Computed values

Within ωB97X-D3(BJ), gaseous GaH3(AsH3)⁻ (doublet, in loosely held pieces, anion of: (arsine)trihydridogallium) is found to have a zero-point energy correction of 1.069 eV, a lowest harmonic wavenumber ν̃_min of 31 cm⁻¹ and a max. harmonic vib. freq. of 2242 cm⁻¹. Within r2SCAN+rVV10, Nd-doped rutile TiO<sub>2</sub> with 2 Nd replacing Ti and 1 O vacancy per 8 formula units (most stable of the configurations tested, unstressed P1 structure, axes as in ideal rutile with a ≤ b) (remark: not checked against measurements; the rutile cell is partly reconstructed; undoped rutile TiO2 comes out much too soft; includes local shifts around the defects) is found to have a mean Ti polar displacement ⟨u<sub>a</sub>⟩ of 0.030 Å, an average polar displacement of Ti along b of 0.020 Å, an avg. Ti polar shift ∥ c of 0.055 Å and an ionic polarisation (point-charge model, formal valences) of 8.8 μC/cm². the gas-phase protolysis Rh(C2H4)2Cp + HI → Rh(C2H4)2I + CpH was studied in PW6B95-D3(BJ)//ωB97X-D3(BJ) (remark: the same calculation in ωB97M-V missed its lab check on transition metals' reaction enthalpies), where its Δ<sub>r</sub>H(298 K) equals 62.8 kJ/mol. Within rev-vdW-DF2//r2SCAN+rVV10, the reaction O-H* + MoO2Cl2 → O-MoO2Cl* + HCl at a full inhibitor layer of pinacolborane (bound by HBpin + H* → BC6H12O2* + H2; 2.8 per nm²) on a-SiO<sub>2</sub> (4.1 OH/nm²) (1.45 nm² surface unit cell) (remark: not checked against measurements; one patch of a glass that a learned potential made; the reference layer relaxed to a lower form; the slab has a lower form) is found to have an apparent barrier (transition state vs. separated reactants) of 1.48 eV, an activation energy E<sub>a</sub> referenced to the adsorbed state of 1.86 eV, a ΔE<sub>rxn</sub> (separated reactants → adsorbed products) of 1.35 eV and a reaction energy between isolated reactants and isolated products of 1.19 eV. The initial uptake of tetrakis(dimethylamido)hafnium after the inhibitor bis(dimethylamino)dimethylsilane (100 Pa; a full layer wherever it stays) on bare Mo(110) as against amorphous HfO<sub>2</sub> with 6.7 × 10¹⁴ OH/cm² (gas-phase precursor at a pressure of 10 Pa) was studied in transition-state theory on r2SCAN+rVV10 (no better than guessing on published processes) (remark: this method missed its lab check on sticking probabilities; first steps on ideal surfaces, not a film's selectivity; one patch of a glass that a learned potential made; the limits are for a further step that takes 1 s or no time; this approach missed its lab check on selectivity; uptake on HfO2 is rough; uptake on Mo(110) may be too high), where its lower bound on the uptake rate on Mo(110) relative to that on HfO<sub>2</sub> at 150 °C, as log10 equals -10.5, its lower bound on the uptake rate on Mo(110) relative to that on HfO<sub>2</sub> at 250 °C, as log10 equals -8.3, its lower bound on the uptake rate on Mo(110) relative to that on HfO<sub>2</sub> at 350 °C, as log10 equals -6.8, its upper bound on log10 of the uptake-rate ratio, Mo(110) to HfO<sub>2</sub>, at 150 °C equals -5.3, its upper bound on log10 of the uptake-rate ratio, Mo(110) to HfO<sub>2</sub>, at 250 °C equals -4.0 and its upper bound on log10 of the uptake-rate ratio, Mo(110) to HfO<sub>2</sub>, at 350 °C equals -3.1. Within PBEsol on r2SCAN+rVV10 geometries, a short-circuited thin-film capacitor of (001)-oriented P4mm PbTiO<sub>3</sub> contacted by the RuO<sub>2</sub> planes of two SrRuO<sub>3</sub>(001) electrodes (17 cation planes thick, ending in PbO, cubic perovskite SrRuO3 strained to fit the film, abrupt single-domain model, with Ba in place of all the outermost cations at its top interface) (remark: not checked against measurements; carriers spilled into the film in r2SCAN+rVV10, so barriers and fields reflect a pinned band edge, not the interface; sensitive to spin; a band edge is near the Fermi level in r2SCAN+rVV10, so carriers may spill into the film) is found to have a shift in the average of the top and bottom electron barriers on switching the polarization from down to up of -0.31 eV. Within PBEsol on HSE06 geometries, Li on Ga's site in wurtzite GaN [P63mc] (charge 0, spin 1, about Cs symmetry, nucleus: Ga with 4 N at 1.89 to 1.97 Å, 3.86 Å from the atom with the most spin, mean of 2 alike) is found to have a ⁶⁹Ga nuclear quadrupole coupling eQV_zz/h of -16.8 MHz and an atomic spin population (Voronoi partitioning) of -0.001 electrons. Within r2SCAN with spin–orbit coupling + Boltzmann transport with a constant mean free path, B2 InY [Pm-3m, #221] (r2SCAN lattice parameters and atomic positions) (remark: the same calculation in r2SCAN missed its lab check) is found to have an apparent carrier conc. n<sub>Hall</sub> at 295 K (from magnitude of avg. R<sub>H</sub>) of 1.01 ×10²² cm⁻³ and a μ<sub>H</sub>/λ at 295 K (mean free path λ in nm) of 2.73 cm²/(V s).